Q: What does ωB97M-V without VV10//ωB97X-D3(BJ) give for gaseous NiCl2(SMe2) (name: dichloro(dimethyl sulfide)nickel)?
A: The electric dipole moment is 5.56 D.

Q: What does scalar-relativistic r2SCAN give for the isolated neutral Te–Ir diatomic system (lowest electronic state found, positive if the Ir end is positive)?
A: The dipole moment at R = 0.4 Å is 0.39 D, the dipole moment at R = 0.45 Å is 0.51 D, the dipole moment at R = 0.5 Å is 1.25 D, the dipole moment at R = 0.6 Å is -1.87 D, the dipole moment at R = 0.7 Å is -3.79 D and the dipole moment at R = 0.8 Å is -3.81 D.

Task: estimate the ωB97M-V without VV10//ωB97X-D3(BJ) result for gaseous Mo(NtBu)(NH2) (name: amido(tert-butylimido)molybdenum).
Answer: electric dipole moment 0.85 D

Q: What does ωB97M-V without VV10//ωB97X-D3(BJ) give for gaseous SiH3(NH2) (name: aminosilane)?
A: The electric dipole moment is 1.26 D.